a (11-20)-oriented KIrS2 surface in P-3m1, no. 164 (7.3 Å thick layer) was studied in r2SCAN+SOC (remark: doubtful: it includes the strain energy of another functional's geometry), where its surface energy equals 0.9 J/m².
a (100)-oriented LaPdGeP surface in P4/nmm, no. 129 (8.3 Å thick layer) was studied in PBEsol, where its surface energy equals 1.2 J/m².
Within PBEsol+D3, a (11-20)-oriented MgCd2S2Te surface in P3m1, no. 156 (8.5 Å thick layer) (remark: doubtful: it includes the strain energy of another functional's geometry) is found to have a surface energy of 0.5 J/m².
The (110) surface of CrRuIrGa in F-43m (6.3 Å film) was studied in PBEsol+SOC (remark: not the ground state), where its surface energy equals 2.4 J/m².
Within r2SCAN+SOC, the (110) surface of Ti5Te4 in I4/m (21.4 Å film) (remark: doubtful: it includes the strain energy of another functional's geometry) is found to have a surface energy of 0.4 J/m².
a (0001)-oriented CsMo3S3 surface in P6_3/m, no. 176 (6.6 Å thick layer) was studied in LDA (remark: doubtful: it includes the strain energy of another functional's geometry), where its surface energy equals 1.1 J/m².
a (110)-oriented FrAt surface in Pm-3m, no. 221 (16.5 Å thick layer) was studied in HSE06, where its surface energy equals 0.1 J/m².
a (010)-oriented Mn2Fe2Co surface in Fmmm, no. 69 (5.9 Å thick layer) was studied in MEAM (force field), where its surface energy equals 2.0 J/m².
Within optB88-vdW, a (110)-oriented La4YIn5 surface in P4/mmm, no. 123 (10.8 Å thick layer) (remark: doubtful: it includes the strain energy of another functional's geometry) is found to have a surface energy of 0.9 J/m².
Within PET-OMat-S (machine-learned potential), a (11-20)-oriented Hf3NbN4 surface in R-3m, no. 166 (7.9 Å thick layer) is found to have a surface energy of 2.1 J/m².
Within HSE06, the (100) surface of In3Al2AsSb4 in I-4m2 (8.9 Å film) is found to have a surface energy of 0.5 J/m².
a (11-20)-oriented CaMg5As4 surface in P-3m1, no. 164 (8.6 Å thick layer) was studied in PBEsol+D3(BJ) (remark: doubtful: it includes the strain energy of another functional's geometry), where its surface energy equals 1.2 J/m².